SiSSe (C2/m), (001) biaxial strain, ε = -3% by r2SCAN+D3(BJ) (remark: without LO-TO splitting) -> top zone-centre optical mode 592 cm-1